Mo substituting for W in WCo2Al in P4/mmm (1 in 8) was studied in HSE, where its density of states within about 0.4 eV of the Fermi level equals 0.229 states/eV per atom.